Crystal & Symmetry & Theory & Remark & Pugh's ratio B/G & Longitudinal acoustic velocity [km/s] & Speed of sound (transverse waves) [km/s] & Average speed of sound [km/s] & Debye temperature [K] & κ_L,min [W/m·K] \\
\hline
PdGeTeS2 & C2/m & r²SCAN+rVV10 & - & 2.40 & 2.86 & 1.48 & 1.66 & 171 & 0.39 \\
Sc3IrCu & No. 63 & r²SCAN & metallic, and in good metals electrons carry most of the heat & 2.16 & 4.73 & 2.53 & 2.83 & 317 & 0.77 \\
IrPd3Sn4 & Pm & r²SCAN & metallic, and in good metals electrons carry most of the heat & 2.74 & 4.11 & 2.04 & 2.29 & 254 & 0.63 \\
Ba6PtCu & R-3 & r²SCAN & metallic, and in good metals electrons carry most of the heat & 1.72 & 2.27 & 1.30 & 1.44 & 115 & 0.20 \\
Co2O(PO4) & No. 15 & r²SCAN+U & - & 1.97 & 7.70 & 4.24 & 4.72 & 635 & 1.8 \\
FeNi3B2 & Fmm2 & r²SCAN & metallic, and in good metals electrons carry most of the heat & 2.40 & 7.06 & 3.65 & 4.09 & 591 & 1.9 \\
La12Mn5C15 & P-62m & r²SCAN & metallic, and in good metals electrons carry most of the heat & 1.91 & 5.14 & 2.86 & 3.18 & 363 & 0.89 \\
HfTi3C2 & No. 164 & r²SCAN & metallic, and in good metals electrons carry most of the heat & 2.78 & 5.57 & 2.75 & 3.08 & 380 & 1.1 \\
Nb6RhPd & No. 139 & r²SCAN & metallic, and in good metals electrons carry most of the heat & 4.80 & 5.16 & 2.08 & 2.36 & 273 & 0.78 \\
Ta2WMo6 & No. 12 & r²SCAN & metallic, and in good metals electrons carry most of the heat & 2.27 & 5.70 & 3.00 & 3.36 & 396 & 1.0 \\
Sr2TeS & P4/mmm & r²SCAN+rVV10 & - & 1.53 & 4.33 & 2.55 & 2.83 & 264 & 0.52 \\
Ba6Ag2Zn & Fmmm & r²SCAN+rVV10 & metallic, and in good metals electrons carry most of the heat & 1.75 & 2.47 & 1.40 & 1.56 & 133 & 0.24 \\
YRuPdGe2 & No. 119 & r²SCAN & metallic, and in good metals electrons carry most of the heat & 2.05 & 5.27 & 2.86 & 3.20 & 365 & 0.90 \\
La6Mg23Si & Fm-3m & r²SCAN & metallic, and in good metals electrons carry most of the heat & 1.87 & 4.76 & 2.66 & 2.96 & 297 & 0.63 \\
ZrRhSb & No. 216 & r²SCAN & - & 2.15 & 5.35 & 2.87 & 3.20 & 347 & 0.82 \\
Ni9InGa2 & No. 123 & r²SCAN & metallic, and in good metals electrons carry most of the heat & 2.30 & 5.70 & 2.99 & 3.34 & 440 & 1.3 \\